Calculated properties

| Crystal | Symmetry | Case | Theory | Substitution energy [eV] |
|---|---|---|---|---|
| ZnAgSrSi2 | I-4m2 | substitutional indium on the zinc site (In_{Zn}), 1 in 5 | PBEsol | 0.38 |